Formula & Case & Method & Remark & Difference between the numbers of majority- and minority-spin electrons at 0.8 Å & Difference between the numbers of majority- and minority-spin electrons at 1 Å & Difference between the numbers of majority- and minority-spin electrons at 1.2 Å & Difference between the numbers of majority- and minority-spin electrons at 1.3 Å & Difference between the numbers of majority- and minority-spin electrons at 1.4 Å & Difference between the numbers of majority- and minority-spin electrons at 1.5 Å \\
\hline
an isolated pair of neutral S and Ti atoms & lowest electronic state found, spin-unrestricted & scalar-relativistic LDA & unlike r2SCAN's & 0.00 & 2 & 2 & 0.00 & 0.00 & 0.00 \\